Relaxed structures from a DFT study of Ge on Mg's site in Mg3CdTe4 (P-43m)

They can include metastable forms and reference structures, such as a clean host or a free molecule. Learned potentials proposed many of the starting structures, and made any amorphous part.

A periodic cell (Cd6GeMg17Te24, charge +2), relaxed in r2SCAN+rVV10:
48
Lattice="6.4584 -6.4584 6.4584 6.4584 -6.4584 -6.4584 6.4584 12.9167 0" pbc="T T T"
Te 8.079 1.67 -4.782
Te 11.302 4.782 -4.784
Te 7.992 -4.763 -4.747
Mg 9.72 0.006 -3.316
Mg 9.668 6.448 -3.313
Ge 6.461 -3.233 -3.219
Mg 12.944 3.152 -3.226
Mg 9.691 -6.48 -3.135
Te 4.929 -4.756 -1.695
Te 7.996 -1.705 -1.7
Te 8.115 4.864 -1.651
Te 11.318 -4.863 -1.608
Te 14.572 -1.656 -1.64
Te 11.268 1.582 -1.645
Te 4.795 1.687 -1.607
Te 14.584 4.76 -1.608
Mg 9.688 3.223 -0.051
Cd 6.547 -6.509 0.018
Cd 13.043 -6.434 -0.011
Mg 9.714 -3.306 0.008
Mg 3.201 -3.159 0.007
Mg 16.151 -3.234 0.004
Cd 6.375 0.038 0.017
Cd 12.935 -0.023 -0.025
Cd 19.255 -0.032 -0.013
Mg 16.147 3.128 0.022
Mg 3.237 3.327 0.016
Cd 6.456 6.472 -0.027
Te 8.12 -4.852 1.646
Te 4.793 -1.609 1.647
Te 11.25 -1.63 1.582
Te 8.111 1.601 1.576
Te 4.878 4.805 1.65
Te 11.261 4.851 1.575
Te 8.131 8.08 1.587
Te 11.39 -8.157 1.719
Te 14.508 1.646 1.655
Mg 6.459 -3.229 3.213
Mg 12.89 -3.162 3.231
Mg 9.704 0.009 3.207
Mg 6.511 3.186 3.225
Mg 12.863 3.262 3.223
Mg 9.676 6.443 3.215
Mg 9.683 -6.44 3.32
Te 4.824 -4.818 4.795
Te 8.101 -1.642 4.792
Te 11.268 1.639 4.817
Te 14.517 4.855 4.842

A periodic cell (Cd6GeMg17Te24), relaxed in r2SCAN+rVV10:
48
Lattice="6.4584 -6.4584 6.4584 6.4584 -6.4584 -6.4584 6.4584 12.9167 0" pbc="T T T"
Te 8.127 -4.866 -4.881
Te 11.281 -1.632 -4.832
Te 8.1 1.634 -4.825
Te 11.279 4.816 -4.831
Mg 9.702 -6.462 -3.232
Ge 6.459 -3.222 -3.224
Mg 12.916 -3.21 -3.233
Mg 9.718 0.022 -3.232
Mg 6.464 3.216 -3.226
Mg 12.912 3.228 -3.234
Mg 9.67 6.428 -3.233
Te 8.094 -8.095 -1.656
Te 11.283 -4.806 -1.648
Te 8.162 -1.58 -1.583
Te 14.555 -1.634 -1.634
Te 4.824 1.619 -1.648
Te 11.294 1.649 -1.62
Te 8.089 4.798 -1.625
Te 11.231 8.034 -1.59
Cd 12.935 -6.435 -0.029
Mg 9.71 -3.234 0.022
Mg 16.145 -3.233 -0.007
Cd 6.455 0.01 0.012
Cd 12.923 -0.002 0.003
Mg 3.248 3.23 -0.019
Mg 9.688 3.224 0.015
Mg 16.134 3.221 -0.019
Cd 12.926 6.432 0.006
Cd 6.465 6.455 -0.007
Mg 9.675 9.68 0.015
Te 11.243 -8.043 1.568
Te 8.084 -4.82 1.629
Te 4.827 -1.643 1.632
Te 11.3 -1.637 1.649
Te 8.087 1.643 1.65
Te 14.563 1.629 1.635
Te 11.286 4.812 1.647
Te 8.087 8.084 1.646
Mg 9.668 -6.459 3.222
Mg 6.458 -3.229 3.228
Mg 9.687 -0.004 3.222
Mg 12.913 3.204 3.226
Mg 9.693 6.455 3.23
Te 4.828 -4.825 4.82
Te 8.1 -1.639 4.816
Te 11.277 1.622 4.824
Te 14.556 4.794 4.807
Cd 12.913 6.427 6.433

A periodic cell (Cd6GeMg17Te24, charge -2), relaxed in r2SCAN+rVV10:
48
Lattice="6.4584 -6.4584 6.4584 6.4584 -6.4584 -6.4584 6.4584 12.9167 0" pbc="T T T"
Te 8.032 -4.922 -4.876
Te 11.249 -1.549 -4.854
Te 11.372 4.791 -4.865
Ge 5.654 -3.738 -3.7
Mg 10.131 6.976 -3.613
Mg 9.572 -6.491 -3.159
Mg 9.558 -0.032 -3.184
Mg 6.471 3.32 -3.169
Mg 12.944 3.275 -3.131
Te 7.948 -1.717 -1.752
Te 8.213 4.966 -1.794
Te 11.198 -4.715 -1.716
Te 1.792 -1.79 -1.744
Te 14.517 -1.642 -1.655
Te 11.185 1.661 -1.678
Te 4.844 1.726 -1.549
Te 14.737 4.608 -1.494
Te 11.246 7.804 -1.23
Cd 12.946 -6.261 -0.129
Mg 9.545 -3.152 -0.061
Cd 12.744 -0.064 -0.093
Cd 6.547 -0.044 -0.061
Mg 9.628 3.324 -0.061
Cd 6.551 6.411 -0.071
Cd 6.6 12.754 -0.131
Mg 16.14 -3.191 0.025
Cd 6.679 -6.675 0.119
Mg 3.293 -3.273 0.106
Mg 3.159 3.244 0.071
Mg 10.1 -10.07 0.508
Te 11.202 -7.727 1.446
Te 14.528 -4.744 1.646
Te 11.201 -1.672 1.636
Te 14.337 1.537 1.564
Te 8.084 1.683 1.611
Te 8.088 -4.782 1.702
Te 4.816 -1.548 1.673
Te 11.264 4.756 1.702
Te 8.036 8.1 1.683
Mg 6.4 -3.204 3.239
Mg 9.668 0.032 3.204
Mg 12.889 3.146 3.249
Mg 6.406 3.275 3.159
Mg 9.678 6.465 3.215
Mg 9.742 -6.353 3.278
Te 8.075 -1.6 4.819
Te 11.343 7.996 4.811
Te 11.244 1.61 4.872

A periodic cell (Cd6GeMg17Te24, charge -2, atomic moments summing to 0.9 μB), relaxed in r2SCAN+rVV10 with forces of up to 0.10 eV/Å left:
48
Lattice="6.4584 -6.4584 6.4584 6.4584 -6.4584 -6.4584 6.4584 12.9167 0" pbc="T T T"
Te 11.273 -1.562 -4.849
Te 11.354 4.857 -4.831
Te 8.072 -4.726 -4.735
Ge 5.064 -3.906 -3.728
Mg 9.653 -6.417 -3.266
Mg 9.807 6.652 -3.312
Mg 9.543 -0.074 -3.196
Mg 12.909 3.255 -3.176
Te 7.907 -1.777 -1.802
Te 11.245 -4.705 -1.722
Te 14.555 -1.62 -1.651
Te 11.189 1.637 -1.691
Te 8.132 4.882 -1.729
Te 8.24 -8.219 -1.604
Te 1.736 -1.679 -1.642
Te 4.881 1.667 -1.595
Te 11.252 7.779 -1.217
Cd 12.986 -6.292 -0.182
Mg 9.547 -3.167 -0.102
Cd 6.576 -0.075 -0.086
Cd 12.8 -0.019 -0.07
Mg 16.192 -3.168 0.016
Cd 0.196 0.028 0.049
Mg 9.675 3.283 -0.028
Cd 6.525 6.453 -0.015
Mg 3.296 -3.249 0.065
Mg 3.228 3.185 0.057
Mg 9.849 -9.776 0.212
Cd 6.682 -6.673 0.153
Te 11.329 -7.796 1.461
Te 14.577 -4.758 1.605
Te 11.223 -1.675 1.585
Te 14.419 1.581 1.568
Te 8.1 1.655 1.609
Te 8.133 -4.802 1.703
Te 4.861 -1.581 1.652
Te 11.286 4.743 1.731
Te 8.077 8.112 1.69
Mg 9.779 -6.435 3.244
Mg 6.446 -3.216 3.245
Mg 12.91 -3.205 3.209
Mg 9.709 0.015 3.193
Mg 6.451 3.287 3.162
Mg 9.728 6.489 3.247
Mg 12.958 3.18 3.284
Te 8.15 -1.631 4.797
Te 4.897 -4.864 4.862
Te 11.28 1.621 4.854

A periodic cell (Cd6GeMg17Te24, charge -3, atomic moments summing to 0.4 μB), relaxed in r2SCAN+rVV10:
48
Lattice="6.4584 -6.4584 6.4584 6.4584 -6.4584 -6.4584 6.4584 12.9167 0" pbc="T T T"
Te 11.272 -1.558 -4.865
Te 11.345 4.853 -4.838
Te 7.973 -4.72 -4.664
Mg 9.892 6.812 -3.454
Mg 9.589 -6.494 -3.325
Mg 9.569 -0.011 -3.238
Mg 13.019 3.3 -3.199
Ge 4.691 -3.654 -2.992
Te 11.23 -4.749 -1.801
Te 7.975 -1.71 -1.803
Te 11.2 1.715 -1.753
Te 8.06 4.873 -1.805
Te 14.556 -1.583 -1.725
Te 11.306 -11.283 -1.566
Te 4.818 1.664 -1.555
Te 8.411 -8.331 -1.544
Te 11.063 7.192 -0.987
Mg 3.638 -3.183 -0.475
Cd 12.947 -6.3 -0.215
Cd 12.748 -0.028 -0.17
Mg 9.566 -3.185 -0.143
Cd 6.589 -0.053 -0.079
Mg 9.705 3.408 -0.081
Mg 16.169 -3.133 -0.012
Cd 6.598 6.473 0.013
Cd 0.143 0.069 0.05
Mg 3.152 3.163 0.114
Cd 6.868 -6.793 0.163
Mg 10.109 -9.982 0.666
Te 11.208 -1.68 1.548
Te 14.298 1.552 1.535
Te 8.166 8.262 1.543
Te 11.442 -7.767 1.567
Te 14.538 -4.732 1.565
Te 4.852 -1.624 1.557
Te 8.145 1.693 1.562
Te 8.14 -4.782 1.683
Te 11.327 4.714 1.803
Mg 6.458 3.275 3.124
Mg 9.716 6.582 3.144
Mg 9.759 -6.451 3.236
Mg 6.404 -3.223 3.225
Mg 12.842 -3.233 3.22
Mg 9.697 0.01 3.169
Mg 12.94 3.132 3.355
Te 8.091 -8.054 4.806
Te 8.131 -1.642 4.779
Te 11.239 1.576 4.891

A periodic cell (Cd6GeMg17Te24, charge -1, atomic moments summing to 0.4 μB), relaxed in r2SCAN+rVV10 with forces of up to 0.12 eV/Å left:
48
Lattice="6.4584 -6.4584 6.4584 6.4584 -6.4584 -6.4584 6.4584 12.9167 0" pbc="T T T"
Te 8.169 -4.856 -4.864
Te 11.266 -1.561 -4.807
Te 8.123 1.679 -4.792
Te 11.336 4.83 -4.832
Ge 5.62 -3.953 -3.937
Mg 9.679 -6.469 -3.178
Mg 12.906 3.223 -3.193
Mg 9.805 6.55 -3.244
Mg 9.566 -0.075 -3.122
Te 7.874 -1.809 -1.832
Te 11.243 -4.733 -1.657
Te 8.125 4.857 -1.69
Te 8.154 11.218 -1.683
Te 14.542 -1.634 -1.627
Te 11.231 1.625 -1.637
Te 4.853 1.672 -1.583
Te 14.604 4.741 -1.588
Te 11.257 7.973 -1.383
Cd 12.962 -6.309 -0.067
Mg 9.565 -3.104 -0.099
Cd 6.568 -0.078 -0.087
Mg 16.164 -3.203 0.018
Cd 0.101 -0.037 -0.029
Cd 12.874 0.001 0.001
Mg 3.244 3.286 0.009
Mg 9.666 3.253 -0.01
Cd 6.506 6.448 -0.003
Mg 9.816 -9.737 0.112
Cd 6.574 -6.55 0.105
Mg 3.246 -3.205 0.08
Te 11.258 -7.867 1.541
Te 11.235 -1.641 1.619
Te 8.075 1.649 1.62
Te 14.54 1.604 1.629
Te 8.13 -4.776 1.653
Te 4.846 -1.577 1.657
Te 11.281 4.778 1.679
Te 8.09 8.095 1.679
Mg 6.449 -3.216 3.22
Mg 12.898 -3.204 3.229
Mg 9.68 0.028 3.214
Mg 12.922 3.171 3.237
Mg 6.439 3.264 3.195
Mg 9.705 6.458 3.249
Mg 9.71 -6.39 3.272
Te 4.875 -4.851 4.828
Te 8.088 -1.602 4.817
Te 11.277 1.62 4.851

A periodic cell (Cd6GeMg17Te24, charge +1, atomic moments summing to 0.6 μB), relaxed in r2SCAN+rVV10:
48
Lattice="6.4584 -6.4584 6.4584 6.4584 -6.4584 -6.4584 6.4584 12.9167 0" pbc="T T T"
Te 8.06 -4.818 -4.819
Te 8.087 1.649 -4.802
Te 11.29 4.798 -4.808
Mg 9.712 0 -3.275
Mg 9.68 6.449 -3.27
Mg 9.69 -6.468 -3.187
Ge 6.447 -3.214 -3.243
Mg 12.929 3.18 -3.24
Te 8.067 -1.642 -1.651
Te 8.103 4.833 -1.65
Te 4.855 -4.809 -1.65
Te 11.302 -4.832 -1.639
Te 14.572 -1.651 -1.645
Te 11.287 1.601 -1.639
Te 4.801 1.659 -1.628
Te 14.566 4.787 -1.637
Cd 6.507 -6.493 0
Cd 12.983 -6.431 -0.022
Mg 9.704 -3.269 -0.004
Mg 3.212 -3.195 -0.001
Mg 16.148 -3.239 0.001
Cd 6.409 0.02 0.005
Cd 12.941 -0.022 -0.015
Cd 19.316 -0.027 -0.012
Mg 9.691 3.22 -0.037
Mg 16.138 3.177 0.001
Mg 3.233 3.277 0.006
Cd 6.46 6.464 -0.03
Te 11.296 -8.08 1.634
Te 8.09 -4.824 1.628
Te 4.804 -1.623 1.636
Te 11.273 -1.64 1.601
Te 8.103 1.616 1.597
Te 14.537 1.635 1.643
Te 4.854 4.817 1.631
Te 11.274 4.83 1.595
Te 8.116 8.078 1.605
Mg 6.45 -3.22 3.225
Mg 12.9 -3.203 3.228
Mg 9.698 -0.002 3.204
Mg 6.493 3.216 3.211
Mg 12.887 3.236 3.217
Mg 9.69 6.446 3.213
Mg 9.659 -6.434 3.269
Te 4.823 -4.822 4.808
Te 8.099 -1.637 4.805
Te 11.268 1.631 4.811
Te 14.53 4.828 4.821

A periodic cell (Cd6GeMg17Te24, charge -1, atomic moments summing to 0.4 μB), relaxed in r2SCAN+rVV10:
48
Lattice="6.4584 -6.4584 6.4584 6.4584 -6.4584 -6.4584 6.4584 12.9167 0" pbc="T T T"
Cd 6.603 -6.382 -6.38
Te 8.094 1.598 -4.856
Te 11.315 4.789 -4.899
Te 7.911 -4.642 -4.656
Mg 9.609 -6.365 -3.349
Mg 9.738 -0.006 -3.267
Mg 12.934 3.209 -3.287
Mg 9.7 6.355 -3.278
Mg 6.454 3.158 -3.215
Ge 5.768 -2.588 -2.589
Te 8.126 -8.12 -1.727
Te 11.286 -4.815 -1.704
Te 14.585 -1.643 -1.662
Te 11.334 1.621 -1.658
Te 8.111 4.739 -1.653
Te 4.809 1.609 -1.604
Te 8.094 11.261 -1.622
Te 8.28 -1.563 -1.533
Te 11.227 7.838 -1.538
Cd 12.969 -6.458 -0.142
Mg 3.329 -3.237 -0.08
Mg 16.15 3.163 -0.119
Cd 6.577 -6.556 0.031
Mg 9.739 -3.292 0.034
Mg 16.162 -3.268 -0.03
Cd 6.487 -0.033 -0.012
Cd 12.958 -0.017 -0.011
Mg 9.721 3.176 -0.003
Cd 6.525 6.426 -0.014
Mg 3.147 3.121 0.079
Te 11.194 -8.011 1.379
Te 11.346 -1.664 1.634
Te 4.82 -1.621 1.639
Te 14.596 1.617 1.625
Te 11.329 4.748 1.635
Te 4.834 4.809 1.577
Te 8.142 8.086 1.6
Te 8.126 -4.862 1.673
Te 8.11 1.634 1.657
Mg 9.769 -6.564 3.242
Mg 6.453 -3.241 3.204
Mg 9.717 -0.035 3.196
Mg 6.461 3.255 3.203
Mg 9.731 6.43 3.176
Mg 12.952 3.186 3.251
Te 8.153 -1.691 4.779
Te 11.309 1.579 4.814
Te 11.335 8.017 4.787

A periodic cell (Cd12GeMg35Te48, charge +2), relaxed in r2SCAN+rVV10:
96
Lattice="6.4584 12.9167 6.4584 6.4584 6.4584 -12.9167 -6.4584 12.9167 -6.4584" pbc="T T T"
Te 1.523 21.072 -17.663
Mg 3.252 19.35 -16.062
Te 4.825 14.534 -14.539
Te 1.635 17.708 -14.549
Te 4.79 27.43 -14.542
Mg 3.244 16.135 -12.89
Cd 0.103 19.328 -12.855
Mg 3.255 22.525 -12.888
Te 1.656 14.52 -11.267
Te 8.094 14.58 -11.26
Te -1.629 17.753 -11.3
Te 4.816 17.757 -11.282
Te 8.092 21.027 -11.28
Te 4.804 24.193 -11.306
Te 4.936 11.223 -11.214
Te 1.635 21.022 -11.244
Ge 6.46 9.692 -9.684
Mg 0.001 16.137 -9.674
Mg 6.461 16.196 -9.68
Mg 3.24 19.37 -9.654
Mg 6.461 22.609 -9.68
Mg 3.228 25.81 -9.673
Mg 6.46 29.017 -9.683
Mg 3.21 12.936 -9.604
Mg -0.002 22.604 -9.633
Te 4.94 8.163 -8.155
Te 7.982 11.216 -8.148
Te 1.617 11.278 -8.091
Te -1.665 14.552 -8.064
Te 4.824 14.584 -8.101
Te 1.622 17.738 -8.086
Te 8.102 17.761 -8.08
Te 4.822 21.029 -8.086
Te 1.635 24.198 -8.073
Te 8.12 24.2 -8.055
Te 4.819 27.455 -8.089
Mg 9.674 16.14 -6.47
Mg -3.207 16.215 -6.469
Cd 12.813 19.331 -6.507
Cd 6.442 19.381 -6.463
Mg 9.667 22.531 -6.47
Mg 3.231 29.054 -6.463
Mg -3.232 9.679 -6.448
Mg 3.21 9.763 -6.433
Cd 0.003 12.934 -6.44
Cd 6.359 12.976 -6.399
Mg 3.227 16.173 -6.441
Cd 0.015 19.392 -6.448
Mg 3.218 22.598 -6.44
Cd 6.445 25.825 -6.445
Te 1.66 8.095 -4.854
Te -1.66 11.31 -4.817
Te 4.828 11.271 -4.795
Te 1.655 14.547 -4.826
Te 8.105 14.524 -4.836
Te -1.618 17.729 -4.812
Te 4.839 17.745 -4.814
Te 11.284 17.712 -4.811
Te 1.626 21.016 -4.794
Te 8.08 21.021 -4.809
Te 4.812 24.2 -4.813
Mg 9.672 19.361 -3.302
Mg 3.242 6.471 -3.231
Mg 0.007 9.69 -3.236
Mg 3.231 12.929 -3.204
Mg 0.036 16.141 -3.227
Mg 6.48 16.156 -3.232
Mg 3.229 19.371 -3.228
Mg -0.021 22.599 -3.209
Mg 6.425 22.605 -3.223
Mg 3.219 25.833 -3.229
Te 1.636 4.816 -1.651
Te 4.809 8.086 -1.615
Te 1.63 11.279 -1.638
Te -1.62 14.556 -1.64
Te 4.845 14.565 -1.643
Te 1.643 17.736 -1.634
Te 8.134 17.775 -1.637
Te 4.811 21.014 -1.63
Te 1.626 24.217 -1.6
Cd 0.102 6.521 -0.046
Mg 3.24 9.712 0.003
Cd 0.02 12.916 0.013
Cd 6.452 12.921 0.003
Mg 3.237 16.14 -0.008
Cd 0.016 19.364 -0.003
Cd 6.449 19.379 -0.011
Te 4.829 11.285 1.647
Te 8.102 14.552 1.631
Te 4.826 17.744 1.623
Te 1.643 20.997 1.641
Mg 3.251 6.471 3.159
Mg 3.217 12.916 3.21
Mg 6.461 16.148 3.19
Mg 3.235 19.357 3.225
Te 4.821 14.569 4.799

A periodic cell (Cd12GeMg35Te48), relaxed in r2SCAN+rVV10:
96
Lattice="6.4584 12.9167 6.4584 6.4584 6.4584 -12.9167 -6.4584 12.9167 -6.4584" pbc="T T T"
Mg 0.002 16.147 -16.147
Te 1.636 17.744 -14.553
Cd 0.002 12.921 -12.921
Mg 3.229 16.148 -12.919
Cd 0.005 19.355 -12.897
Mg 3.252 22.6 -12.899
Te 4.775 11.344 -11.348
Te 1.631 14.561 -11.287
Te -1.639 17.728 -11.269
Te 4.825 17.738 -11.284
Te 1.639 21.008 -11.283
Te 4.837 24.202 -11.273
Ge 6.459 9.687 -9.681
Mg 3.216 12.933 -9.689
Mg 0.004 16.146 -9.688
Mg 6.46 16.143 -9.691
Mg 3.231 19.371 -9.689
Mg 0.004 22.605 -9.692
Mg 6.46 22.599 -9.689
Mg 3.234 25.836 -9.687
Te 1.639 11.281 -8.101
Te -1.626 14.548 -8.108
Te 4.823 14.553 -8.097
Te 1.638 17.739 -8.095
Te 8.091 17.737 -8.094
Te 4.822 21.008 -8.097
Te 1.638 24.201 -8.097
Te 8.085 24.201 -8.106
Te 4.822 27.474 -8.095
Te 4.755 8.03 -8.032
Te 8.161 11.353 -8.034
Mg 3.228 3.229 -6.458
Cd -0.003 6.46 -6.458
Mg -3.224 9.687 -6.463
Cd 0.005 12.919 -6.467
Mg 3.23 16.145 -6.461
Mg 9.689 16.145 -6.46
Mg -3.207 16.153 -6.482
Cd 0.005 19.379 -6.466
Cd 6.457 19.375 -6.461
Mg 3.232 22.605 -6.463
Mg 9.67 22.598 -6.48
Mg 3.208 9.693 -6.441
Cd 6.454 12.941 -6.439
Te -4.768 14.501 -4.887
Te 1.626 8.091 -4.815
Te -1.62 11.276 -4.838
Te 4.827 11.28 -4.828
Te 1.637 14.551 -4.827
Te 8.099 14.567 -4.808
Te -1.628 17.741 -4.832
Te 4.822 17.74 -4.828
Te 11.283 17.739 -4.826
Te 1.641 21.008 -4.83
Te 8.094 21.01 -4.825
Te 4.828 24.198 -4.831
Mg 3.231 6.459 -3.232
Mg 0.002 9.694 -3.233
Mg -3.212 12.899 -3.234
Mg 3.23 12.915 -3.235
Mg 0.001 16.146 -3.234
Mg 6.447 16.145 -3.227
Mg -3.199 19.397 -3.24
Mg 3.231 19.374 -3.232
Mg 9.663 19.35 -3.236
Mg 0.009 22.606 -3.243
Mg 6.46 22.605 -3.234
Mg 3.234 25.831 -3.236
Te -1.641 8.109 -1.651
Te 1.645 24.188 -1.65
Te 1.636 4.822 -1.642
Te 4.825 8.097 -1.643
Te 1.638 11.283 -1.638
Te 4.817 14.548 -1.637
Te -1.637 14.553 -1.643
Te 1.634 17.74 -1.638
Te 8.076 17.728 -1.63
Te -1.62 21.028 -1.638
Te 4.825 21.011 -1.641
Cd 0.015 6.487 -0.03
Mg 3.233 9.69 -0.005
Cd 0.001 12.917 -0.004
Cd 6.461 12.919 -0.004
Mg 3.228 16.145 -0.003
Cd 0.004 19.38 -0.001
Te 1.643 8.097 1.634
Te 4.828 11.281 1.628
Te 8.096 14.55 1.634
Te 1.637 14.551 1.634
Te 4.821 17.739 1.633
Te 1.642 21.016 1.634
Mg 3.227 12.909 3.223
Mg 6.458 16.144 3.224
Mg 3.23 19.375 3.225
Te 4.818 14.55 4.812
Cd 6.45 12.897 6.431

A periodic cell (Cd12GeMg35Te48, charge -1, atomic moments summing to 0.4 μB), relaxed in r2SCAN+rVV10:
96
Lattice="6.4584 12.9167 6.4584 6.4584 6.4584 -12.9167 -6.4584 12.9167 -6.4584" pbc="T T T"
Mg 3.242 12.886 -16.129
Mg 0.023 16.138 -16.147
Te 4.804 27.449 -14.565
Te 1.654 17.735 -14.539
Te 4.815 21.038 -14.531
Mg 3.134 22.708 -13.007
Cd 0.066 12.891 -12.933
Mg 3.251 16.149 -12.899
Mg -3.196 16.155 -12.936
Cd 6.46 19.412 -12.913
Cd 6.445 25.838 -12.914
Mg 3.343 9.652 -12.818
Cd 0.075 19.338 -12.824
Te 4.772 11.509 -11.361
Te 1.633 14.577 -11.274
Te 4.846 17.752 -11.27
Te 1.69 21.04 -11.256
Te 4.817 24.181 -11.298
Te -1.625 17.715 -11.242
Ge 5.646 8.951 -10.411
Mg 3.338 6.53 -9.703
Mg 0.017 9.7 -9.667
Mg -3.206 12.912 -9.688
Mg 0.016 16.145 -9.659
Mg 6.474 16.154 -9.666
Mg 3.254 19.388 -9.67
Mg 0.014 22.618 -9.691
Mg 6.472 22.623 -9.688
Mg 3.256 25.838 -9.699
Mg 9.586 12.828 -9.587
Mg 3.232 12.985 -9.642
Te 7.919 11.105 -8.27
Te 1.66 11.296 -8.076
Te -1.625 14.555 -8.089
Te 1.652 17.751 -8.076
Te 8.119 17.754 -8.075
Te 4.845 21.023 -8.082
Te 8.146 24.141 -8.075
Te 1.661 24.207 -8.087
Te 4.862 27.451 -8.088
Te 4.857 14.574 -8.045
Te 4.758 8.006 -7.857
Cd 6.589 12.828 -6.558
Cd 0.065 6.439 -6.479
Cd -6.374 12.892 -6.477
Cd 0.014 12.932 -6.453
Mg -3.201 16.179 -6.459
Mg -3.207 9.671 -6.45
Mg 3.232 9.736 -6.377
Mg 9.716 16.142 -6.44
Mg 3.252 16.157 -6.438
Cd -0.002 19.375 -6.441
Cd 6.478 19.391 -6.44
Mg 3.251 22.614 -6.444
Te -4.701 14.491 -4.89
Te 1.629 8.1 -4.794
Te -1.613 11.282 -4.831
Te 4.867 11.339 -4.803
Te 8.107 14.534 -4.836
Te 1.641 14.567 -4.809
Te 4.847 17.747 -4.805
Te 11.333 17.733 -4.836
Te -1.64 17.771 -4.797
Te 1.66 21.002 -4.822
Te 8.088 21.018 -4.795
Te 4.858 24.209 -4.823
Mg 0.027 3.232 -3.225
Mg 3.251 6.472 -3.226
Mg 0.014 9.717 -3.227
Mg -3.195 12.912 -3.21
Mg 3.253 12.937 -3.219
Mg 6.502 16.141 -3.234
Mg -0.012 16.155 -3.223
Mg 3.251 19.375 -3.213
Mg -0.004 22.569 -3.234
Te -1.637 8.128 -1.665
Te 8.148 17.74 -1.675
Te 1.671 24.142 -1.676
Te 1.65 4.847 -1.633
Te 4.841 8.11 -1.629
Te 1.647 11.306 -1.623
Te 4.847 14.571 -1.626
Te 1.641 17.742 -1.629
Te 4.854 21.002 -1.62
Cd 0.065 6.565 -0.032
Mg 3.251 9.711 0.01
Cd 6.489 12.933 0.005
Mg 3.251 16.159 0.009
Te 4.855 11.297 1.639
Te 1.66 14.561 1.646
Te 8.133 14.564 1.634
Te 4.862 17.749 1.629
Te 1.656 20.989 1.64
Te 1.687 8.127 1.666
Mg 3.259 12.929 3.245
Te 4.877 14.54 4.822

A periodic cell (Cd12GeMg35Te48, charge +1, atomic moments summing to 0.6 μB), relaxed in r2SCAN+rVV10:
96
Lattice="6.4584 12.9167 6.4584 6.4584 6.4584 -12.9167 -6.4584 12.9167 -6.4584" pbc="T T T"
Te 1.608 21.014 -17.735
Mg 3.243 19.358 -16.106
Te 4.815 14.554 -14.554
Te 1.629 17.727 -14.552
Te 4.805 27.459 -14.55
Mg 3.233 16.147 -12.904
Cd 0.048 19.349 -12.88
Mg 3.243 22.567 -12.9
Te 4.844 11.294 -11.287
Te 1.638 14.545 -11.277
Te 8.093 14.569 -11.272
Te -1.64 17.747 -11.287
Te 4.819 17.751 -11.281
Te 1.632 21.018 -11.264
Te 8.091 21.021 -11.281
Te 4.813 24.2 -11.295
Ge 6.452 9.696 -9.691
Mg -0.005 16.146 -9.681
Mg 6.458 16.173 -9.684
Mg 3.231 19.374 -9.672
Mg 6.455 22.608 -9.687
Mg 3.228 25.824 -9.68
Mg 6.456 29.043 -9.689
Mg 3.21 12.939 -9.646
Te 4.847 8.101 -8.094
Te 1.623 11.284 -8.095
Te 8.06 11.284 -8.092
Te -1.653 14.552 -8.086
Te 4.819 14.573 -8.097
Te 1.626 17.741 -8.091
Te 8.095 17.752 -8.088
Te 4.82 21.02 -8.093
Te 1.634 24.203 -8.083
Te 8.095 24.205 -8.082
Te 4.817 27.468 -8.094
Cd 0 12.931 -6.452
Mg 9.678 16.147 -6.464
Mg -3.215 16.185 -6.471
Cd 12.864 19.349 -6.494
Cd 0.004 19.388 -6.457
Cd 6.449 19.381 -6.462
Mg 3.222 22.602 -6.451
Mg 9.665 22.572 -6.474
Cd 6.446 25.836 -6.454
Mg 3.211 9.731 -6.441
Cd 6.404 12.959 -6.423
Mg 3.226 16.164 -6.448
Te 1.64 8.098 -4.836
Te -1.646 11.295 -4.826
Te 4.825 11.28 -4.81
Te 8.1 14.546 -4.824
Te 1.641 14.554 -4.825
Te -1.629 17.738 -4.821
Te 4.83 17.747 -4.819
Te 11.282 17.731 -4.82
Te 1.63 21.013 -4.811
Te 8.085 21.018 -4.817
Te 4.818 24.2 -4.822
Mg 9.67 19.363 -3.266
Mg 3.23 6.468 -3.229
Mg 0.001 9.695 -3.234
Mg 6.457 9.692 -3.203
Mg 3.227 12.925 -3.218
Mg 0.013 16.147 -3.229
Mg 6.463 16.153 -3.229
Mg 3.226 19.374 -3.229
Mg -0.012 22.603 -3.226
Mg 6.44 22.607 -3.228
Mg 3.222 25.832 -3.234
Te 1.629 4.821 -1.645
Te 4.813 8.095 -1.629
Te 1.631 11.283 -1.636
Te -1.633 14.557 -1.641
Te 4.828 14.559 -1.639
Te 1.634 17.741 -1.636
Te 8.104 17.756 -1.634
Te 4.814 21.015 -1.636
Te 1.632 24.202 -1.627
Cd 0.05 6.506 -0.035
Mg 3.233 9.703 0.001
Cd 0.007 12.92 0.005
Cd 6.453 12.923 0.001
Mg 3.228 16.145 -0.006
Mg 9.684 16.143 -0.003
Cd 0.004 19.375 -0.004
Cd 6.449 19.381 -0.006
Mg 3.226 22.601 0.003
Te 4.825 11.287 1.639
Te 8.095 14.555 1.634
Te 4.821 17.743 1.626
Te 1.638 21.006 1.637
Mg 3.243 6.472 3.192
Mg 3.22 12.917 3.219
Mg 6.454 16.148 3.208
Mg 3.228 19.367 3.224
Te 4.817 14.562 4.811
